According to harmonic transition-state theory on optB88-vdW//rev-vdW-DF2, the reaction SiH3Cl* → SiH2Cl* + H* on Co/Si-terminated CoSi(100) precovered with 3.4 CH2CHCH2 per nm² (1.17 nm² cell) (remark: the same calculation in rev-vdW-DF2 missed its lab check on clean surfaces' barriers; the layer rearranges into a higher form than its reference, and a lower one may exist; it may split as it lands) has a log10(k1/s⁻¹), forward step, T = 200 °C of 11.3, a log10(k1/s⁻¹), forward step, T = 300 °C of 11.6 and a log10(k1/s⁻¹), forward step, T = 400 °C of 11.8.
According to harmonic transition-state theory on rev-vdW-DF2, the reaction Ni(iPr-dad)2* → Ni(CH3CH(CH3)NCHCHNC(CH3)CH3)(iPr-dad)* + H* on Ni/Si-terminated NiSi(111) precovered with 3.9 I per nm² (1.54 nm² cell, iPr-dad: 1,4-diisopropyl-1,4-diazabutadiene) (remark: this method missed its lab check on clean surfaces' barriers; may be too fast, as any rise to the separated fragments isn't counted) has a log10(k1/s⁻¹), forward step, T = 200 °C of 6.6, a log10(k1/s⁻¹), forward step, T = 300 °C of 7.4 and a log10(k1/s⁻¹), forward step, T = 400 °C of 8.0.